| formula | space group | method | formation enthalpy [eV per atom] |
|---|---|---|---|
| Br6Li2RbSb | R-3 | PET-MAD-S 1.6 (machine-learned potential) | -1.50 |
| BeCd4Se3Te2 | Imm2 | r²SCAN | -0.63 |